rhombohedral BaTiO₃ / DFT (r2SCAN) / electronic permittivity by r2SCAN 5.23; vs measured: BaTiO3 (P4mm): electronic permittivity = 5.4
rhombohedral LuScO₃ (R3̄) / HSE06+D3 / highest vibration at Γ, without the longitudinal shift, in HSE06 654 cm⁻¹ / share of the strongest infrared line in the strength of all, in HSE06 35 % / strength of the strongest infrared line in HSE06 1655 km/mol per formula unit / strength per volume of all the infrared lines in HSE06 76.60 km/mol per Å³
orthorhombic LuMoO₃ (Pnma) / r2SCAN+U / net moment 0.00 μB/atom
monoclinic Zn₃Be₂S₅ (C2) / ensemble Monte Carlo (on r2SCAN's valleys corrected by HSE06) / drift velocity of electrons at 100 kV/cm 1.14 10⁷ cm/s